{"compound": "monoclinic HfO2", "system": "complex formed by a Sc-on-Hf substitution and a vacant O site, charge +2, spin 1/2, on the O site with 3 Hf at a mean 2.08 Å, about C1 symmetry, nucleus: Sc with 6 O at 2.04 to 2.17 Å, part of the defect, 2.17 Å from the atom with the most spin", "method": "r2SCAN on HSE06 geometries", "net spin on the atom (in its Voronoi cell) [electrons]": -0.011}
{"compound": "4H-SiC", "space_group": "P63mc", "system": "S on C's site next to a vacancy of C, 4H polytype, charge +1, spin 1/2, on the hexagonal site of C and the quasi-cubic site of C, about Cs symmetry, nucleus: Si with 2 C at 2.01 Å, 1 Si at 2.33 Å and 1 S at 2.44 Å, 2.66 Å from the atom with the most spin", "method": "DFT-HSE06", "net spin on the atom (in its Voronoi cell) [electrons]": 0.116, "net s spin on the atom (in its PAW sphere) [electrons]": -0.007, "net p spin on the atom (in its PAW sphere) [electrons]": 0.006, "net d spin on the atom (in its PAW sphere) [electrons]": 0.028}
{"compound": "zinc-blende GaP", "space_group": "F-43m", "system": "complex formed by a S-on-P substitution and a vacant Ga site, charge -1, spin 1/2, about Cs symmetry, nucleus: Ga with 4 P at 2.34 to 2.38 Å, 2.34 Å from the atom with the most spin, mean of 2 alike", "method": "DFT-HSE06", "net spin on the atom (in its Voronoi cell) [electrons]": 0.004, "net s spin on the atom (in its PAW sphere) [electrons]": -0.003, "net p spin on the atom (in its PAW sphere) [electrons]": -0.002, "net d spin on the atom (in its PAW sphere) [electrons]": 0.005}
{"compound": "HfZrO4", "space_group": "Pc", "system": "Co on Hf's site, polar orthorhombic phase, Hf and Zr in alternate (001) planes, charge +1, spin 1, about C1 symmetry, nucleus: Zr with 7 O at 2.08 to 2.29 Å, 3.63 Å from the atom with the most spin", "method": "DD-PBE0 on HSE06 geometries", "remark": "a lower, rearranged state exists; the ground state is unsure", "net spin on the atom (in its Voronoi cell) [electrons]": 0.003}
{"compound": "beta-Si3N4", "space_group": "P63/m", "system": "B on Si's site next to Si on N's site, charge +1, spin 1/2, on the N site with 3 Si at a mean 1.73 Å, about C1 symmetry, nucleus: Si with 4 N at 1.71 to 1.86 Å, 2.83 Å from the atom with the most spin", "method": "DFT-HSE06", "net spin on the atom (in its Voronoi cell) [electrons]": 0.008, "net s spin on the atom (in its PAW sphere) [electrons]": 0.002, "net p spin on the atom (in its PAW sphere) [electrons]": 0.002, "net d spin on the atom (in its PAW sphere) [electrons]": 0.001}
{"compound": "monoclinic ZrO2", "system": "complex formed by a Nb-on-Zr substitution and the H interstitial, charge -1, spin 1/2, about C1 symmetry, nucleus: Zr with 7 O at 2.07 to 2.27 Å, 3.53 Å from the atom with the most spin", "method": "DD-PBE0 on HSE06 geometries", "net spin on the atom (in its Voronoi cell) [electrons]": 0.004}
{"compound": "hafnon (HfSiO4)", "system": "complex formed by an Y-on-Hf substitution and a vacant O site, charge 0, spin 1/2, about Cs symmetry, nucleus: Y with 7 O at 2.17 to 2.36 Å, part of the defect, 3.66 Å from the atom with the most spin", "method": "r2SCAN on HSE06 geometries", "remark": "this charge is never the stable one", "net spin on the atom (in its Voronoi cell) [electrons]": 0.063}
{"compound": "zinc-blende SiGe", "space_group": "F-43m", "system": "Pd on Si's site, an ordered alloy, charge -1, spin 1/2, about C1 symmetry, nucleus: Ge with 4 Si at 2.40 Å, 5.96 Å from the atom with the most spin", "method": "DD-PBE0 on HSE06 geometries", "remark": "not the lowest state that a search found; the ground state is unsure; sensitive to the k-mesh", "net spin on the atom (in its Voronoi cell) [electrons]": 0.028}
{"compound": "cubic Y2O3", "space_group": "Ia-3", "system": "F on O's site next to F on O's site, charge +1, spin 1/2, about C1 symmetry, nucleus: Y with 4 O at 2.19 to 2.30 Å and 2 F at 2.32 to 2.42 Å, with the most spin", "method": "DD-PBE0 on HSE06 geometries", "remark": "this charge is never the stable one", "net spin on the atom (in its Voronoi cell) [electrons]": 0.147}
{"compound": "hexagonal La2O3", "system": "complex formed by an Al-on-La substitution and a vacant O site, charge +1, spin 1/2, on the O site with 6 La at a mean 2.73 Å, about Cs symmetry, nucleus: La with 6 O at 2.34 to 2.70 Å, with the most spin", "method": "DD-PBE0 on HSE06 geometries", "net spin on the atom (in its Voronoi cell) [electrons]": 0.179}
{"compound": "diamond-cubic Ge", "system": "C–vacancy pair, at the measured lattice, charge -3, spin 1/2, about Cs symmetry, nucleus: Ge with 4 Ge at 2.45 to 2.46 Å, 5.81 Å from the atom with the most spin", "method": "PBEsol on HSE06 geometries", "net spin on the atom (in its Voronoi cell) [electrons]": 0.009}